cubic Pt (223) in Fm-3m, #225, stepped surface with (111) terraces, unreconstructed by RPBE on rescaled PBEsol geometries (remark: not checked against measurements) → surface energy 1.38 J/m2; vs measured: Pt (Fm-3m): mean surface energy 2.28 J/m² (polycrystal)
antipolar Pbca Hf0.5Zr0.5O2 (201) slab in vacuum (8 cation layers), 3 H2O adsorbed on each side of the slab per 75 Å² cell, Hf and Zr on alternating planes, indexed to a 10.0 × 5.2 × 5.1 Å bulk cell by PBEsol on r2SCAN+rVV10 geometries (remark: the same calculation in r2SCAN+rVV10 missed its lab check) → surface energy (mean of both faces, relative to the crystal and free H2O at 0 K) 0.45 J/m2, energy change from the bare film (per H2O taken up, negative if favorable) -1.671 eV
freestanding rutile-type SnO2 (P42/mnm) nanosheet with (110) faces and a thickness of 4 cation layers, 2×1 supercell, on each face 1 × (3 O → 2 N) per 43 Å² by LDA on r2SCAN+rVV10 geometries (remark: not checked against measurements) → surface energy (mean of both faces, relative to the crystal and free NH3 and H2O at 0 K) 2.63 J/m2, energy relative to the bulk rutile (P42/mnm) phase and free NH3 and H2O at 0 K 880.6 meV per cation, energy change from the bare film (per 3 O replaced by 2 N, taking up NH3 and giving off H2O, negative if favorable) 3.434 eV, magnitude of the difference between its faces' vacuum levels 0.00 eV
freestanding (10-10)-oriented α-Al2O3 (corundum structure, R-3c) film 12 cation layers thick, 4.8 × 4.8 × 13.0 Å cell setting, each surface with 2 × (2 N in place of 3 O) per 62 Å² cell by LDA on r2SCAN+rVV10 geometries (remark: not checked against measurements) → surface energy (mean of both faces, relative to the crystal and free NH3 and H2O at 0 K) 5.76 J/m2, energy relative to the bulk α (corundum, R-3c) phase and free NH3 and H2O at 0 K 922.0 meV per cation, energy change from the bare film (per 3 O replaced by 2 N, taking up NH3 and giving off H2O, negative if favorable) 6.073 eV, magnitude of the difference between its faces' vacuum levels 0.00 eV
a free-standing (010) film of 2 cation layers cut from polar orthorhombic (Pca21) ZrO2, polar axis c, with 2 H2O taken up on each face per 27 Å² cell by HSE06 on r2SCAN+rVV10 geometries (remark: the same calculation in r2SCAN+rVV10 missed its lab check) → surface energy (mean of both faces, relative to the crystal and free H2O at 0 K) -0.05 J/m2
isolated AlN(11-20) slab of 10 cation planes built from the P6_3mc wurtzite phase, 4 H2O adsorbed on each surface per 27 Å² cell by one-shot HSE06 on r2SCAN+rVV10 orbitals and geometries (remark: the same calculation in r2SCAN+rVV10 missed its lab check) → surface energy (mean of both faces, relative to the crystal and free H2O at 0 K) -2.29 J/m2
free-standing La2O3 (11-20) thin film of 12 cation layers (hexagonal, P-3m1), bare slab, Miller indices for a 3.9 × 3.9 × 6.1 Å cell by PBEsol on r2SCAN+rVV10 geometries (remark: not checked against measurements) → surface energy (mean of both faces) 1.07 J/m2, energy relative to the bulk hexagonal (P-3m1) phase 230.2 meV per cation, magnitude of the difference between its faces' vacuum levels 0.00 eV
cubic TiN (113) in Fm-3m, #225, unreconstructed step vicinal to Ti-terminated (111), second-lowest-energy edge termination in PBEsol at midway chemical potentials, least-coordinated atom Ti with 3 neighbours, 0.33 excess N per step period relative to bulk and terraces by PBEsol (remark: not checked against measurements) → surface energy (chemical potentials midway between the pure elements' limits) 2.95 J/m2